formula, space group, method, result
AgYTe₂, P2₁/c, r2SCAN+rVV10 shifted to the HSE06 gap, computed excess of the optical onset over the energy gap 0.30 eV; direct-transition absorption onset at α = 10 × 10⁴ cm⁻¹ 2.14 eV; direct optical absorption coefficient α at λ = 589 nm 8.0 per μm; ideal solar cell efficiency for a 0.5 μm thick absorber with direct absorption only 26.3 %
V₂TiNa₃Te₆, C2/m, r2SCAN+rVV10, site-projected magnetic moment of Ti 0.22 μB; site-projected magnetic moment of V 2.30 μB
AlAg₅Mg₆, Immm, DFT-r2SCAN, g(EF) 0.24 per eV per atom
AlMgCa₃, Cmcm, DFT-r2SCAN, magnesium electric field gradient (Vzz) -0.25 ×10²¹ V/m²; Mg-site field-gradient asymmetry parameter 0.00; magnitude of the Mg quadrupole coupling constant 1.20 MHz; highest nuclear quadrupole resonance frequency of magnesium 0.361 MHz; aluminum electric field gradient (Vzz) 0.26 ×10²¹ V/m²; Al-site field-gradient asymmetry parameter 0.09